YMgAu$_4$Ga$_2$ in R$\bar{3}$m | r2SCAN | states at Fermi level with spin-orbit coupling 0.33 per eV per atom
Ti$_3$CoTe in P2$_1$/m | r2SCAN | states at Fermi level with spin-orbit coupling 0.62 per eV per atom
Li$_2$AuSn in F$\bar{4}$3m | r2SCAN | states at Fermi level with spin-orbit coupling 0.25 per eV per atom
La$_2$PdPt$_3$Sn$_2$ in P3m1 | r2SCAN | states at Fermi level with spin-orbit coupling 0.54 per eV per atom